Calculated properties

[PBE+D3(BJ)] BiSbSeTe2 (Cm), +2% biaxial strain parallel to (001) (remark: doubtful: the gap is so narrow that the bands may be inverted): electron band mass = 0.11 m0
[DFT (PBEsol)] TiMoN2O2 (C2/m): electron band mass = 0.87 m0